Calculated properties

Q: What does scalar-relativistic LDA give for an isolated pair of neutral Ag and In atoms (lowest electronic state found, classical scattering by the repulsive part of the potential, by centre-of-mass energy) (remark: not checked against measurements)?
A: The momentum-transfer cross section (at 100 eV) is 5.34 Å², the momentum-transfer cross section (at 300 eV) is 3.46 Å², the momentum-transfer cross section (at 1000 eV) is 1.93 Å² and the momentum-transfer cross section (at 3000 eV) is 1.06 Å².

Task: estimate the r²SCAN result for Hf4Al3 intermetallic (P6/mmm) (DFT-r2SCAN optimised crystal structure).
Answer: ballistic conductance per area (across the (0001) plane) 0.460 ×10¹⁵ S/m², ballistic conductance per area (across the (10-10) plane) 0.230 ×10¹⁵ S/m², ballistic conductance per area (across the (11-20) plane) 0.235 ×10¹⁵ S/m² and ballistic conductance per area (across the (10-11) plane) 0.381 ×10¹⁵ S/m²

Task: estimate the LDA + Kubo-Greenwood on PBEsol geometries result for randomly placed Al vacancies in titanium trialuminide (I4/mmm) (D0₂₂-type, defect concentration 8% on the aluminum sublattice, 6.2 per 100 sites overall, no phonons, direction-averaged) (remark: not checked against measurements).
Answer: residual resistivity 102 μΩ cm and residual resistivity per defect concentration 16 μΩ cm per % of sites

Q: What does scalar-relativistic r2SCAN give for a neutral N atom interacting with a neutral Zn atom in vacuum (minimum-energy electronic state among those found)?
A: The energy of the next electron configuration found above the lowest (1.8 Å apart) is 0.55 eV.